First-principles data

PBE0-D3(BJ) gives the gas-phase reaction AlH2(NCO) → AlH + HNCO (remark: not checked against measurements) a ΔrH(298 K) of 259.4 kJ/mol and a ΔS(298 K, 1 bar) for the reaction of 133 J/(mol K).